DFT results

[HSE06@PBE] Li6SbBi (No. 166): calculated minimum direct band gap = 1.686 eV
[HSE06@PBE] SrPbZr2O6 (No. 25), with the lattice vectors of CaPbZr2O6: calculated minimum direct band gap = 4.917 eV
[B3PW91] alpha-caesium tin iodide: calculated minimum direct band gap = 0.833 eV
[DFT-LDA] SnF2Br2 (No. 65), (010) plane strained biaxially by +2.4%: calculated minimum direct band gap = 1.127 eV
[optB88-vdW] ScGaSb2 (No. 156): calculated minimum direct band gap = 0.487 eV
[HSE06 hybrid DFT] ordered WS1.5Se0.5, two-dimensional crystal: calculated minimum direct band gap = 2.456 eV
[HSEsol] ordered Na0.8Li0.2Br (No. 139), uniaxial strain ∥ [001]: +1%, transverse dimensions constant: calculated minimum direct band gap = 5.099 eV
[r2SCAN+D3(BJ)] InGa4As5 (I-4m2): calculated minimum direct band gap = 0.665 eV; vs measured: Ga0.8In0.2As (alloy, F-43m): band gap 1.13 eV (film, 300 K, direct, epitaxial single crystal on (100) GaAs, n = 1e17 to 1e18 cm-3, electroreflectance)
[RPBE] ordered In0.5Ga0.5Se (No. 187): calculated minimum direct band gap = 0.550 eV
[TPSS] GeSn2N4 (No. 11): calculated minimum direct band gap = 0.620 eV
[WC] AlSc4N5 (I4/m), -0.75% uniaxial strain along [001]: calculated minimum direct band gap = 1.040 eV
[DFT (PBE)] Li2TaNbO6 (No. 148), ε_biax = +2.4% in the (0001) plane, all other strains zero: calculated minimum direct band gap = 2.876 eV
[rev-vdW-DF2] HfZrO4 (P21/m): calculated minimum direct band gap = 4.530 eV
[r2SCAN0] Ag5HgSbO6 (No. 163): calculated minimum direct band gap = 1.563 eV
[WC] PbSnHfTiO6 (F-43m): calculated minimum direct band gap = 2.019 eV
[DFT (PBE)] ordered ZnS0.5Se0.5 (No. 156), -2.25% [0001] uniaxial strain: calculated minimum direct band gap = 1.506 eV